{"compound": "gas-phase dissociative ionization e⁻ + SiH2(OtBu) → SiH(OtBu)⁺ + H + 2 e⁻", "method": "PBE0-D3(BJ)//ωB97X-D3(BJ)", "remark": "not checked against measurements", "thermodynamic threshold energy at 0 K [eV]": 10.29}
{"compound": "hydrogenated a-C containing 36 atom % H (C96H54 supercell)", "system": "one Ne atom, passing through the 27-membered carbon ring at one cell's bottleneck, centered 1.46 Å from the nearest atom of the glass before gas insertion, closest approach Ne to H 1.97 Å", "method": "transition-state theory on r²SCAN+rVV10", "remark": "not checked against measurements; the glass is a bond-switching model; uncertain by an order of magnitude or more; a real film may be far more permeable", "log₁₀[P/(mol m⁻¹ s⁻¹ Pa⁻¹)] (that cell, dilute gas, 25 °C)": -26.9, "log₁₀[P/(mol m⁻¹ s⁻¹ Pa⁻¹)] (that cell, dilute gas, 200 °C)": -21.9, "log₁₀[P/(mol m⁻¹ s⁻¹ Pa⁻¹)] (that cell, dilute gas, 400 °C)": -19.4}
{"compound": "TaH2Cl + Cl channel of gas-phase TaH2Cl2 dissociation", "method": "ωB97M-V//ωB97X-D3(BJ)", "remark": "not checked against measurements", "bond strength (BDE, 0 K) [eV]": 5.03}
{"compound": "O⁻ production by DEA to gas-phase CrOF2 with CrF2 as the neutral fragment", "method": "B2GP-PLYP-D3(BJ)//ωB97X-D3(BJ)", "remark": "not checked against measurements; spin-contaminated", "thermodynamic threshold energy at 0 K [eV]": 3.26}
{"compound": "reaction Ru(hfac)2(CO)* → Ru(hfac)(CO)* + hfac* on Ru(0001)", "system": "hfac: hexafluoroacetylacetonate", "method": "rev-vdW-DF2", "remark": "this method puts whole depositions too far uphill", "reaction energy E_rxn, non-interacting separate adsorbates [eV]": 0.01}
{"compound": "the gas-phase abstraction WBr5 + CH3 → WBr4 + CH3Br", "method": "ωB97M-V//ωB97X-D3(BJ)", "remark": "this method missed its lab check on transition metals' reaction enthalpies; strong spin-orbit coupling is left out", "molar reaction enthalpy Δ_rH at T = 298 K [kJ/mol]": -130.0, "Gibbs free energy change for the reaction at 100 °C and 1 bar [kJ/mol]": -130.1, "Gibbs free energy change for the reaction at 200 °C and 1 bar [kJ/mol]": -129.3, "Gibbs free energy change for the reaction at 300 °C and 1 bar [kJ/mol]": -128.1, "Gibbs free energy change for the reaction at 400 °C and 1 bar [kJ/mol]": -126.7}
{"compound": "wurtzite ZnO", "space_group": "P63mc", "system": "vacancy on Zn's site, charge -2, no free-carrier scattering, 1e20 defects/cm³, averaged over directions", "method": "r²SCAN + T-matrix and Boltzmann transport", "remark": "this method missed its lab check on dopants that give free carriers; the defect's scattering is probably a little low; a lower structure may have been missed; this charge state may not be the stable one; rough, as an atom is too loosely held to be harmonic", "lattice thermal conductivity at 300 K with a boundary scattering length of 20 nm [W/m·K]": 7.93, "lattice thermal conductivity at 300 K with a boundary scattering length of 100 nm [W/m·K]": 12.4, "lattice thermal conductivity at 300 K with a boundary scattering length of 1000 nm [W/m·K]": 17.0}
{"compound": "zirconium-doped HfO2, monoclinic P21/c polymorph, 50% cation-site doping", "system": "fully relaxed, single Hf16Zr16O64 SQS", "method": "r²SCAN+rVV10", "remark": "not checked against measurements", "Hill-averaged bulk modulus [GPa]": 181, "shear modulus G (VRH) [GPa]": 99}
{"compound": "free-standing 2H-WSe2 monolayer with an Co interstitial inside the layer", "method": "r²SCAN+rVV10", "remark": "the same atoms are lower as another defect; such values missed their lab check", "ε(+/0) − E_v [eV]": -0.09, "E_c − ε(+/0) [eV]": 1.79, "vacuum-referenced (+1/0) charge transition level [eV]": -5.43, "ε(0/-) − E_v [eV]": 1.04, "E_c − ε(0/-) [eV]": 0.66, "vacuum-referenced (0/-1) charge transition level [eV]": -4.31}
{"compound": "aqueous Ga(OH)2(H2O)-AsH2 + H2SO4 reaction (Ga–As cleavage, GaAs cluster model)", "system": "3 extra explicit H2O, [etchant] = 1 M (pre-associated), not the lowest path found, metal first coordinates the incoming group", "method": "LC-ωPBE-D3(BJ)/SMD//B3LYP-D4", "remark": "this method missed its lab check; the vibrations don't confirm a saddle; the metal has fewer neighbors than in many solids, so may react far more easily than its film; the metal may hold too few waters; ωB97M-V's barriers on metals are below measured ones", "ΔG‡ at 25 °C (maximum rise in G from the reactants or any prior minimum) [kJ/mol]": 62.4}
{"compound": "SiH2I2* dissociation to SiHI2* and H* on NiSi(010) with mixed Ni/Si termination (indexed with b < a < c)", "method": "r²SCAN+rVV10//rev-vdW-DF2", "remark": "not checked against measurements; a bond is so stretched that an adsorbate may be little more than its pieces", "reaction energy E_rxn, non-interacting separate adsorbates [eV]": -0.73}
{"compound": "exit-channel complex of the protolysis SiH3N(CH3)2(g) + HCOOH(g) → SiH3OCHO(g) + HN(CH3)2(g)", "system": "singlet state", "method": "ωB97M-V//ωB97X-D3(BJ)", "remark": "not checked against measurements", "H_rel (298 K, separated reactants as zero) [kJ/mol]": -75.8}